| compound | symmetry | functional | remark | ΔE relative to the P3̄1m configuration [meV/atom] |
|---|---|---|---|---|
| Cl₆CoNi | R3m, #160 | MACE-MPA-0 (machine-learned potential) | doubtful: it includes the strain energy of another functional's geometry | -2.096 |